Computed values

Calculations on Cs3Bi (Fm-3m) with HSE06 hybrid DFT yield a computed electronic band gap of 0.95 eV. When it is measured, the band gap is 0.55 eV (β).
Calculations on Rb2NaGaAs2 (Ibam) with DD-r2SCANH with spin-orbit coupling yield a computed electronic band gap of 1.89 eV.
With HSE06 hybrid DFT, we obtain for Li2CuTaSe4 (P-42m) a computed electronic band gap of 2.85 eV.
With DD-RSH-CAM with spin-orbit coupling, we obtain for W3O4Cl8 (P1) a computed electronic band gap of 2.06 eV.
With r2SCAN+rVV10, we obtain for NaFe4S4 (Cmmm) a computed electronic band gap of 0.17 eV.
With r2SCAN meta-GGA, we obtain for GdIr6B3 (P-6) a computed electronic band gap of 0.00 eV.
With HSE06 hybrid DFT, we obtain for Ca2Bi4O7I2 (Cmm2) a computed electronic band gap of 1.99 eV.
Calculations on RbMnCl4 (R-3) with GGA-PBE yield a computed electronic band gap of 1.57 eV.
With r2SCAN meta-GGA, we obtain for Ca2HgGe (Fm-3m) a computed electronic band gap of 0.00 eV.
Calculations on strontium lanthanum gallate (I4mm) with HSE06 hybrid DFT yield a computed electronic band gap of 4.78 eV.
Calculations on FrTlLu2Se4 (P2/m) with HSE06 with spin-orbit coupling yield a computed electronic band gap of 1.77 eV.
Calculations on calcium tetrafluoroborate (P2_1) with DD-r2SCANH yield a computed electronic band gap of 15.48 eV.
With HSE06 hybrid DFT, we obtain for CaPa2As4 (I-42d) a computed electronic band gap of 0.73 eV.
Calculations on ilmenite-type MgSnO3 (R-3) with DD-r2SCANH with spin-orbit coupling yield a computed electronic band gap of 5.94 eV. When MgSnO3 (phase not stated) is measured, the optical gap is 3.38 eV (film, direct allowed, spray-deposited from 1:1 Mg:Sn solution, annealed at 500 C, Tauc plot).
Calculations on sodium peroxide (P-62m) with HSE06 hybrid DFT yield a computed electronic band gap of 3.98 eV.
With HSE06+D3, we obtain for In2SnTe (I-42d) a computed electronic band gap of 0.54 eV.